With r2SCAN+rVV10, we obtain for Nb on Al's site in Al4Sb3As (P-43m) (an ordered alloy) a net atomic charge of Nb from Bader analysis, defect charge state +1 of 1.16 e and a net atomic charge of Nb from Bader analysis, defect charge state 0 of 1.05 e.

Calculations on substitutional Nb on the Ge site (Nb(Ge)) in Ge4Se3S (P-1) (ordered alloy, 2i site coordinated by 1 S and 2 Se, mean distance 2.53 Å) with r2SCAN+rVV10 yield a net atomic charge of Nb from Bader analysis, defect charge state +2 of 1.60 e, a net atomic charge of Nb from Bader analysis, defect charge state +1 of 1.44 e, a net atomic charge of Nb from Bader analysis, defect charge state 0 of 1.26 e, a net atomic charge of Nb from Bader analysis, defect charge state -1 of 1.21 e and a net atomic charge of Nb from Bader analysis, defect charge state -2 of 1.16 e.